Calculated properties

Li<sub>6</sub>NbO<sub>8</sub>Ta in P-1
functional: MS-B86bl
remark: doubtful: it includes the strain energy of another functional's geometry
excess enthalpy over a mechanical mixture of C2/m Li<sub>3</sub>TaO<sub>4</sub> and C2/m Li<sub>3</sub>NbO<sub>4</sub>: -0.027 meV per atom